Simulation summary

## bare (110) face of RuAl, surface Al atom (bonded to 6 Ru and 2 Al, and to N and Si of the adsorbate; 0.2 Å above the adsorbate-free surface's top heavy atom) beside reacted SiH3(NMe2) (split into C2H7NSi (on Al and Ru) and 2 × H (on Ru)), coverage = 1.00/nm2
r2SCAN ΔSCF on r2SCAN+rVV10 geometries results
remark: its lab check passed, but had no case like this; its calibration, in a metal, may not carry over; other products may be lower
Al 2p3/2 core-level binding energy relative to E$_F$ (calibrated against one experimental peak): 72.26 eV